Computed values

amorphous Ga-Zn oxide (Ga:Zn = 1:2), Zn atom (bonded to 3 O and 1 H; to 4 O without the defect; 1.68 Å from the defect) at interstitial H (charge -1; as H on metal; nearest metals Zn at 1.6 Å, Zn at 1.7 Å, Ga at 2.5 Å, Zn at 2.9 Å and Zn at 2.9 Å) by HSE06 on r2SCAN geometries (remark: such values missed their lab check; a learned potential made the glass; usually not the lowest form at this charge; includes a lasting rearrangement of the glass) => ⁶⁷Zn C_Q 19.6 MHz